Calculated properties

At the PBEsol level, CaAuZn₂Sn (I4mm) shows a volume of 21 A^3/atom.
At the r2SCAN level, HgTl₂Cl₂ (I4/mmm) shows an a of 5.235 Å, a lattice parameter c of 13.24 Å, a mass per unit volume of 6.225 g/cc and a mean nearest-neighbour distance of 3.226 Å.
At the r2SCAN level, SrPtCuZn (R3m) shows a mass per unit volume of 7.968 g/cc, a mean nearest-neighbour distance of 2.640 Å, an a of 4.341 Å, a lattice parameter c of 15.77 Å and an average Pt-site bond length (6 nearest neighbors) of 2.575 Å.
At the PET-OMAD-S (machine-learned potential) level, AlAsO4 (Cmcm) shows a modulus of rigidity (Hill average) of 72.03 GPa, a Hill Young's modulus EH of 175.7 GPa, a polycrystalline Poisson's ratio ν (Hill average) of 0.219, an isotropic aggregate VP of 6.809 km/s, a vt (polycrystal) of 4.083 km/s and a Debye characteristic temperature from elastic data of 611.7 K.